First-principles data

wurtzite AlN, (Ga_Al + V_Al) complex, charge -2, spin 1/2, about Cs symmetry, nucleus: N with 3 Al at 1.79 to 1.80 Å, 3.49 Å from the atom with the most spin; DD-PBE0 on HSE06 geometries; C_Q(¹⁴N) -0.43 MHz; atomic spin population (Voronoi partitioning) 0.020 electrons